{"formula": "LiAl", "sg": "I41/amd", "case": "neutral Al vacancy, under -0.75% of biaxial strain in the (001) plane, 32-atom cell, Al-rich", "xc": "r²SCAN", "remark": "doubtful: it includes the strain energy of another functional's geometry", "formation energy [eV]": 0.93}
{"formula": "Mo2SeTe3", "sg": "P-3m1", "case": "neutral Se-on-Te antisite (site 1 of 3), 36-atom cell, from the pure elements", "xc": "PBE", "remark": "doubtful: it includes the strain energy of another functional's geometry", "formation energy [eV]": -0.71}
{"formula": "MoVSTe3", "sg": "P3m1", "case": "neutral Te vacancy (Vac_Te) (site 1 of 3), relative to the pure elements, supercell of 24 atoms", "xc": "r²SCAN+rVV10", "remark": "doubtful: it includes the strain energy of another functional's geometry", "formation energy [eV]": 1.63}
{"formula": "WSTe", "sg": "P-3m1", "case": "neutral Te vacancy (V_Te), biaxially strained by -2.25% in the (0001) plane (ordered-cell indices), supercell of 24 atoms, chemical potentials of the pure elements", "xc": "PBE+D3(BJ)", "formation energy [eV]": 1.74}
{"formula": "titanium niobium boride (Ti3NbB4)", "sg": "Pm", "case": "neutral antisite Nb on the Ti sublattice (Nb_Ti) (site 2 of 3), biaxially strained by -2.4% in the (010) plane (ordered-cell indices), supercell of 32 atoms, chemical potentials of the pure elements", "xc": "PET-OMAD-S (machine-learned potential)", "formation energy [eV]": -0.03}
{"formula": "hexagonal LaCl3", "sg": "P63/m", "case": "neutral Cl vacancy, 24-atom cell, La-rich", "xc": "PBEsol", "formation energy [eV]": 0.55}
{"formula": "ScAlN2", "sg": "P3m1", "case": "neutral Cu interstitial, 36-atom cell, from the pure elements", "xc": "PW91", "remark": "doubtful: it includes the strain energy of another functional's geometry", "formation energy [eV]": 4.26}
{"formula": "Ag4SrAsSb", "sg": "R3m", "case": "neutral As vacancy (V_As), relative to the pure elements, supercell of 28 atoms", "xc": "MACE-MPA-0 (machine-learned potential)", "formation energy [eV]": 1.15}
{"formula": "GeSi5", "sg": "P3m1", "case": "neutral F in an interstitial position (F_i), 24-atom supercell, Ge-rich conditions", "xc": "SCAN", "remark": "doubtful: it includes the strain energy of another functional's geometry", "formation energy [eV]": -1.13}
{"formula": "nickel telluride (NiTe2)", "sg": "Pa-3", "case": "neutral Ni vacancy (V_Ni), 24-atom supercell, Te-rich conditions", "xc": "LDA", "remark": "doubtful: it includes the strain energy of another functional's geometry", "formation energy [eV]": 0.26}
{"formula": "W2Si3Ge", "sg": "Amm2", "case": "neutral antisite Si on the W sublattice (Si_W) (next to 2 Ge and 8 Si), relative to the pure elements, supercell of 36 atoms", "xc": "PBEsol", "formation energy [eV]": 4.38}
{"formula": "hexagonal antiperovskite Ba3LiN", "case": "neutral Li vacancy (V_Li), relative to the pure elements, supercell of 30 atoms", "xc": "r²SCAN+rVV10", "remark": "doubtful: it includes the strain energy of another functional's geometry", "formation energy [eV]": 0.42}
{"formula": "indium gallium arsenide (In2Ga5As7)", "sg": "P1", "case": "neutral Ga vacancy (V_Ga) (site 3 of 5), relative to the pure elements, supercell of 28 atoms", "xc": "revPBE", "remark": "doubtful: it includes the strain energy of another functional's geometry", "formation energy [eV]": 3.13}
{"formula": "α-Ga2O3", "sg": "R-3c", "case": "neutral O vacancy (V_O), 40-atom supercell, O-rich conditions", "xc": "MACE-MPA-0 (machine-learned potential)", "formation energy [eV]": 4.85}
{"formula": "IrPt2PdSi4", "sg": "Pm", "case": "neutral Pd vacancy, under +2% of biaxial strain in the (001) plane (on the ordered crystal's own axes), 32-atom cell, from the pure elements", "xc": "LDA", "remark": "doubtful: it includes the strain energy of another functional's geometry", "formation energy [eV]": 2.69}
{"formula": "CuZn intermetallic", "sg": "R-3m", "case": "neutral antisite Cu on the Zn sublattice (Cu_Zn), 32-atom supercell, Cu-rich conditions", "xc": "PBEsol", "formation energy [eV]": -0.14}